## amorphous SiO2 film surface with an areal OH density of 4.1/nm², reaction O-H* + Hf(OtBu)4 → O-Hf(OtBu)3* + tBuOH (Hf(OtBu)4 = tetrakis(tert-butoxo)hafnium) at a full inhibitor layer of acetic acid (bound by AcOH + OH* → C2H3O2* + H2O; 3.4 per nm²), 1.45 nm² periodic slab model
r2SCAN+rVV10 results
remark: not checked against measurements; one patch of a glass that a learned potential made; the slab has a lower form
energy of the adsorbed products relative to the separated reactants: -0.51 eV

## CH3NH(a) → CH3N(a) + H(a) on TiN(100)-N/Ti
optB88-vdW//rev-vdW-DF2 results
remark: not checked against measurements
Δ_rE for separately adsorbed species: 0.92 eV

## V2AlC (P63/mmc), H interstitial defect (H_i), other low-energy H position, 1 Al + 3 V coordination, distance to nearest ideal Al site 1.53 Å
PBEsol on rescaled r2SCAN geometries results
remark: not checked against measurements
relative energy (above r2SCAN's most stable site, which has H next to 3 V and 3 Al and 1 C; without zero-point energy): 0.11 eV

## wurtzite GaN with Hf on 6.25% of the cation sites and compensating vacancies on 2.08% of the cation sites, stress-free, one quasi-random Ga44Hf3N48 cell
r2SCAN+rVV10 results
mean Bader net atomic charge on gallium: 1.67 e
mean Bader net atomic charge on hafnium: 2.36 e
mean Bader net atomic charge on nitrogen: -1.67 e

## bare (0001) face of ruthenium, HfCl4 adsorbed on a full inhibitor layer of 1,3-dimethylimidazol-2-ylidene (bound by IMe → C5H7N2* + ½ H2; 3.8 per nm²), less one molecule per cell,, 1.57 nm² periodic slab model
r2SCAN+rVV10 results
remark: not checked against measurements
molecular adsorption energy, E(surface + molecule) − E(surface) − E(molecule): -1.59 eV

## Ta (Im-3m), substitutional Ge (GeTa)
PBEsol results
remark: this method missed its lab check
diagonal component of the isotropic elastic dipole tensor, P_11 = P_22 = P_33 (positive for lattice expansion): -3.5 eV

## gaseous NiO2⁻, quartet, anion of: nickel dioxide
ωB97X-D3(BJ) results
remark: a ground state's spin is unsure
Ni(center)–O(ligand) distance: 1.649 Å
bond angle ∠(O–Ni–O): 180 deg

## Ni2Ge (Pnma), geometry optimized at the r²SCAN level, axis convention b < a < c
PBEsol results
ballistic conductance per unit area across the (001) plane: 0.568 ×10¹⁵ S/m²
ballistic conductance per unit area across the (100) plane: 0.645 ×10¹⁵ S/m²
ballistic conductance per unit area across the (010) plane: 0.615 ×10¹⁵ S/m²
ballistic conductance per unit area across the (110) plane: 0.642 ×10¹⁵ S/m²
ballistic conductance per unit area across the (101) plane: 0.632 ×10¹⁵ S/m²
ballistic conductance per unit area across the (011) plane: 0.610 ×10¹⁵ S/m²

## a 5-atom Au cluster on bare β-Si3N4(0001), unreacted with the surface
PBEsol results
remark: the same calculation in r2SCAN+rVV10 missed its lab check; the surface is metastable, as it has a lower form; the flat form isn't level
energy of the heaped or upright form less the flat-lying form: -0.02 eV

## amorphous In-Zn oxide (In:Zn = 1:3), O atom (bonded to 1 In and 3 Zn at 1.95 to 2.22 Å), defect-free, quenched sample 2
r2SCAN results
remark: such values missed their lab check; a learned potential made the glass
¹⁷O QCC (C_Q): 1.53 MHz
EFG tensor asymmetry: 0.84

## surface reaction CH3OH(ads) + Br(ads) → CH3O(ads) + HBr(ads) on Mo(110) bearing 5.3 preadsorbed Br per nm², periodic surface cell of 1.12 square nanometres
optB88-vdW//rev-vdW-DF2 results
remark: the same calculation in rev-vdW-DF2 missed its lab check on clean surfaces' barriers; the layer rearranges into a higher form than its reference, and a lower one may exist
activation barrier from reactants adsorbed at infinite separation: 1.29 eV
reverse E_a relative to isolated adsorbed products: 0.58 eV

## BF3 on 1L h-BN, free-standing, molecular adsorption, coverage 0.74 nm⁻²
r2SCAN+rVV10 results
adsorption-induced deformation energy of the surface: 0.01 eV
adsorbate deformation energy: 0.01 eV
interaction term of the adsorption energy, with adsorbate and surface in their deformed geometries: -0.30 eV
ΔE_c,nl on adsorption (nonlocal dispersion term): -0.14 eV
change in vibrational zero-point energy (ZPE) due to adsorption: 0.01 eV
highest harmonic wavenumber of the adsorbate: 1442 1/cm

## a-In–Ga–Zn–O with cation ratio In:Ga:Zn = 4:1:1, In atom (bonded to 5 O; 3.92 Å from the defect) at an O vacancy (charge +2; the missing O was bonded to 2 In and 1 Ga; nearest metals In at 2.1 Å, In at 2.2 Å, Ga at 2.2 Å, In at 3.2 Å and In at 3.9 Å)
r2SCAN results
remark: not checked against measurements; a learned potential made the glass; without the cell's charged background, about 0.2 eV higher per unit of positive charge; with the core hole its sign may differ
initial-state indium 1s core-electron binding energy minus its mean value in the film without defects: 0.35 eV
change in the atom's initial-state In 1s binding energy on introducing the defect: 0.06 eV

## S_Ni at the NiAl(110)//Ru(0001) CSL interface, interfacial solute density of one atom per 0.93 nm², 8:15 surface cells in coincidence at 30°, ruthenium layer strained by -0.2% and -2.2%
PBEsol results
remark: the same calculation in r2SCAN missed its lab check; an idealized interface, with no sites tried inside the Ru; the conductor would break within itself first
solute-induced change in the work of separation per solute atom in the Rice-Wang model, solute on the NiAl side after fracture (negative = embrittling): -1.16 eV

## Heusler Pd2ZrAl (Fm-3m), structure optimized with r2SCAN
r2SCAN + SOC results
remark: the lattice has imaginary phonons at 295 K in one or more functionals
Fermi velocity averaged over the Fermi surface: 4.83 ×10⁵ m/s

## short-circuited SrRuO3/BaTiO3/SrRuO3 (001) capacitor with a tetragonal P4mm film and RuO2-terminated electrodes, 17 cation planes thick, ending in BaO, cubic perovskite SrRuO3 strained to fit the film, abrupt single-domain model, with Ca in place of all the outermost cations at its top interface, polarized away from the top interface, planes counted from the interface that the polarization points away from
r2SCAN+rVV10 results
remark: not checked against measurements
cation–anion polar displacement along the film normal in cation plane 7: 0.07 Å
cation–anion polar displacement along the film normal in cation plane 8: 0.09 Å
cation–anion polar displacement along the film normal in cation plane 9: 0.07 Å
cation–anion polar displacement along the film normal in cation plane 10: 0.09 Å
cation–anion polar displacement along the film normal in cation plane 11: 0.07 Å
cation–anion polar displacement along the film normal in cation plane 12: 0.09 Å

## elementary step SiCl2* + * → SiCl* + Cl* on NiSi2(111) with Si termination
harmonic transition-state theory on r2SCAN+rVV10//rev-vdW-DF2 results
remark: the same calculation in rev-vdW-DF2 missed its lab check on barriers
log10 of the forward rate constant in s⁻¹ at 200 °C: 10.4
log10 of the forward rate constant in s⁻¹ at 300 °C: 10.7
log10 of the forward rate constant in s⁻¹ at 400 °C: 11.0
lg(k_rev/s⁻¹) at 300 °C, site-normalised, unit coverages: 8.0
log10 of the reaction probability per gas-surface collision at 300 °C: 0.0

## interstitial O2 in low-density a-InGaZnO4 (5.24 g/cm³)
HISS results
remark: a learned potential made the glass; not checked against measurements, and a related check on crystals missed
(0/-2) transition level SD over void-adjacent sites: 0.20 eV
(0/-1) transition level SD over void-adjacent sites: 0.26 eV
(-1/-2) transition level SD over void-adjacent sites: 0.35 eV

## CH3CHCH2* → CH3CHCH* + H* on the Mo/Si-terminated (110) surface of tetragonal MoSi2
harmonic transition-state theory on rev-vdW-DF2 results
remark: this method missed its lab check on barriers
log10 of the forward rate constant in s⁻¹ at 200 °C: 8.2
log10 of the forward rate constant in s⁻¹ at 300 °C: 9.1
log10 of the forward rate constant in s⁻¹ at 400 °C: 9.8
lg(k_rev/s⁻¹) at 300 °C, site-normalised, unit coverages: 9.1
log10 of the reaction probability per gas-surface collision at 300 °C: 0.0

## bare (110) face of tungsten, reaction Si(OH)(OtBu)3 → C12H27O4Si* + H* (by C-H scission; Si(OH)(OtBu)3 = tris(tert-butoxy)(hydroxy)silane), 1.13 nm² periodic slab model
RPBE//r2SCAN+rVV10 results
remark: r2SCAN+rVV10 missed its lab check on barriers; crowded by its periodic images; the adsorbed molecule has a nearly broken bond
activation energy E_a referenced to the adsorbed state: 0.52 eV

## bare Ru(0001) versus amorphous SiO2 with 4.1 OH per nm², initial uptake of (1-ethyl-1,4-cyclohexadiene)(ethylbenzene)ruthenium after the inhibitor aniline (100 Pa; a full layer wherever it stays), precursor at 10 Pa
transition-state theory on r2SCAN+rVV10 (no better than guessing on published processes) results
remark: this method missed its lab check on sticking probabilities; first steps on ideal surfaces, not a film's selectivity; one patch of a glass that a learned potential made; the limits are for a further step that takes 1 s or no time; the reference surface relaxed to a lower form; the slab has a lower form; this approach missed its lab check on selectivity; uptake on Ru(0001) is rough; uptake on SiO2 is rough
lower limit of log10 of the uptake-rate ratio Ru(0001)/SiO2 at 150 °C: -9.1
lower limit of log10 of the uptake-rate ratio Ru(0001)/SiO2 at 250 °C: -7.9
lower limit of log10 of the uptake-rate ratio Ru(0001)/SiO2 at 350 °C: -6.6
upper limit of the log10 uptake-rate ratio Ru(0001)/SiO2 at 150 °C: -4.8
upper limit of the log10 uptake-rate ratio Ru(0001)/SiO2 at 250 °C: -0.7
upper limit of the log10 uptake-rate ratio Ru(0001)/SiO2 at 350 °C: 1.0

## Si₂Ge≡Si• defect at a HfO2/SiO2 dielectric on Si0.75Ge0.25(001) pseudomorphic to Si, 0.4 Å into the Si0.75Ge0.25 from interface 1, the upper (001) face of Si0.75Ge0.25 against SiO2, total charge 0, reaction: Si-H → bare Si + H on a nearby anion
r2SCAN + transition-state theory with a kT/h prefactor results
remark: one path at one site in one model; the same calculation in HSE06 missed its lab check
log10(k_forward [s⁻¹]), ZPE included, at 125 °C: -19.1
log10(k_forward [s⁻¹]), ZPE included, at 400 °C: -5.8
log10(k_reverse [s⁻¹]) at 125 °C, incl. ZPE: 10.6
log10(k_reverse [s⁻¹]) at 400 °C, incl. ZPE: 11.8

## N on Si's site with added H near the interface of pseudomorphic Si0.75Ge0.25 on Si(001), 3.7 Å from interface 1 on the Si side
HSE06 results
remark: one site in one model; shallow levels aren't counted
charge state with the lowest formation energy at every Fermi level in the Si0.75Ge0.25 gap: 0.00 e

## single gas-phase pair of neutral Ar and Nb atoms, spin-polarized (unrestricted), lowest state found
scalar-relativistic r2SCAN results
mean-square total spin ⟨S²⟩ at a distance of 0.6 Å: 3.75
mean-square total spin ⟨S²⟩ at a distance of 0.7 Å: 0.75
mean-square total spin ⟨S²⟩ at a distance of 0.8 Å: 3.76
mean-square total spin ⟨S²⟩ at a distance of 0.9 Å: 3.76
mean-square total spin ⟨S²⟩ at a distance of 1 Å: 0.76
mean-square total spin ⟨S²⟩ at a distance of 1.1 Å: 8.75